## Ag3SbO4 (P4122)
r²SCAN results
electron DOS effective mass: 0.40 m₀
CB effective density of states at 300 K: 6.3e+18 cm^-3
ΔE to next CB: 2.04 eV
effective hole mass: 3.1 m₀
valence band DOS mass: 4.5 m₀
300 K effective density of valence-band states N<sub>V</sub>: 2.4e+20 cm^-3

## Tl<sub>2</sub>Ag<sub>2</sub>HfTe<sub>4</sub> (C2/m)
r2SCAN+rVV10 results
electron DOS effective mass: 0.49 m₀
CB effective density of states at 300 K: 8.6e+18 cm^-3
ΔE to next CB: 0.98 eV
effective hole mass: 0.61 m₀
valence band DOS mass: 1.0 m₀
300 K effective density of valence-band states N<sub>V</sub>: 2.6e+19 cm^-3

## Na<sub>2</sub>CeCoF<sub>8</sub> (P2/m)
r2SCAN+U results
electron DOS effective mass: 22 m₀
CB effective density of states at 300 K: 2.6e+21 cm^-3
energy difference from the first conduction band to the next with the same spin: 0.02 eV
valence band DOS mass: 27 m₀
300 K effective density of valence-band states N<sub>V</sub>: 3.6e+21 cm^-3
energy separation to the next valence band of the same spin: 0.05 eV

## Ba<sub>6</sub>Fe<sub>25</sub>S<sub>27</sub> (P-4m2)
r²SCAN results
electron DOS effective mass: 1.3 m₀
CB effective density of states at 300 K: 3.7e+19 cm^-3
energy difference from the first conduction band to the next with the same spin: 0.01 eV
separation between the spin-up and spin-down conduction band minima: 0.17 eV
effective hole mass: 11 m₀
valence band DOS mass: 9.0 m₀

## Ca<sub>2</sub>AsN<sub>3</sub> (Cmce)
r²SCAN results
electron DOS effective mass: 0.88 m₀
CB effective density of states at 300 K: 2.1e+19 cm^-3
ΔE to next CB: 0.06 eV
effective hole mass: 0.93 m₀
valence band DOS mass: 2.4 m₀
300 K effective density of valence-band states N<sub>V</sub>: 9.4e+19 cm^-3

## SrBiCuTe<sub>3</sub> (P2<sub>1</sub>/m)
r2SCAN+rVV10 results
electron DOS effective mass: 0.43 m₀
CB effective density of states at 300 K: 7.1e+18 cm^-3
ΔE to next CB: 0.17 eV
effective hole mass: 0.82 m₀
valence band DOS mass: 3.8 m₀
300 K effective density of valence-band states N<sub>V</sub>: 1.8e+20 cm^-3

## K<sub>2</sub>Zn<sub>3</sub>F<sub>8</sub> (C2/m)
r²SCAN results
electron DOS effective mass: 0.57 m₀
CB effective density of states at 300 K: 1.1e+19 cm^-3
ΔE to next CB: 3.76 eV
effective hole mass: 7.1 m₀
valence band DOS mass: 8.8 m₀
300 K effective density of valence-band states N<sub>V</sub>: 6.6e+20 cm^-3

## CsPuGeSe<sub>3</sub> (P2<sub>1</sub>/m)
r2SCAN+rVV10 results
electron DOS effective mass: 1.2 m₀
CB effective density of states at 300 K: 3.3e+19 cm^-3
energy difference from the first conduction band to the next with the same spin: 0.25 eV
separation between the spin-up and spin-down conduction band minima: 0.02 eV
effective hole mass: 5.9 m₀
valence band DOS mass: 5.6 m₀

## Pr<sub>5</sub>C<sub>2</sub>Br<sub>8</sub> (P-1)
r2SCAN+rVV10 results
electron DOS effective mass: 2.2 m₀
CB effective density of states at 300 K: 8.3e+19 cm^-3
ΔE to next CB: 0.10 eV
effective hole mass: 1.3 m₀
valence band DOS mass: 1.8 m₀
300 K effective density of valence-band states N<sub>V</sub>: 5.8e+19 cm^-3

## Sc<sub>3</sub>SeI<sub>4</sub>Cl<sub>3</sub> (P3m1)
r2SCAN+rVV10 results
electron DOS effective mass: 6.1 m₀
CB effective density of states at 300 K: 3.8e+20 cm^-3
ΔE to next CB: 0.00 eV
effective hole mass: 1.4 m₀
valence band DOS mass: 2.8 m₀
300 K effective density of valence-band states N<sub>V</sub>: 1.2e+20 cm^-3

## yttrium dititanate (Y<sub>2</sub>Ti<sub>2</sub>O<sub>7</sub>) (Cmc2<sub>1</sub>)
r²SCAN results
electron DOS effective mass: 7.7 m₀
CB effective density of states at 300 K: 5.4e+20 cm^-3
ΔE to next CB: 0.00 eV
effective hole mass: 5.9 m₀
valence band DOS mass: 11 m₀
300 K effective density of valence-band states N<sub>V</sub>: 9.5e+20 cm^-3

## La<sub>3</sub>Mo<sub>4</sub>O<sub>16</sub>F (P-1)
r²SCAN results
electron DOS effective mass: 5.7 m₀
CB effective density of states at 300 K: 3.4e+20 cm^-3
ΔE to next CB: 0.03 eV
effective hole mass: 12 m₀
valence band DOS mass: 8.9 m₀
300 K effective density of valence-band states N<sub>V</sub>: 6.6e+20 cm^-3

## BaLaCuTe2Se (Cmcm)
r2SCAN+rVV10 results
electron DOS effective mass: 0.57 m₀
CB effective density of states at 300 K: 1.1e+19 cm^-3
ΔE to next CB: 0.45 eV
effective hole mass: 0.78 m₀
valence band DOS mass: 0.91 m₀
300 K effective density of valence-band states N<sub>V</sub>: 2.2e+19 cm^-3

## Bi<sub>3</sub>AsTe<sub>3</sub>S<sub>3</sub> (R3m)
r2SCAN+rVV10 results
electron DOS effective mass: 0.26 m₀
CB effective density of states at 300 K: 3.4e+18 cm^-3
ΔE to next CB: 0.64 eV
effective hole mass: 0.54 m₀
valence band DOS mass: 1.6 m₀
300 K effective density of valence-band states N<sub>V</sub>: 5e+19 cm^-3

## barium pentafluoroaluminate (BaAlF<sub>5</sub>) (P2<sub>1</sub>2<sub>1</sub>2<sub>1</sub>)
r²SCAN results
electron DOS effective mass: 0.50 m₀
CB effective density of states at 300 K: 8.9e+18 cm^-3
ΔE to next CB: 0.64 eV
effective hole mass: 15 m₀
valence band DOS mass: 12 m₀
300 K effective density of valence-band states N<sub>V</sub>: 9.9e+20 cm^-3

## C<sub>13</sub>H<sub>8</sub>ClCuN<sub>5</sub>O (P2<sub>1</sub>/m)
r2SCAN+rVV10 results
electron DOS effective mass: 24 m₀
CB effective density of states at 300 K: 2.9e+21 cm^-3
energy difference from the first conduction band to the next with the same spin: 0.46 eV
valence band DOS mass: 17 m₀
300 K effective density of valence-band states N<sub>V</sub>: 1.8e+21 cm^-3
energy separation to the next valence band of the same spin: 0.22 eV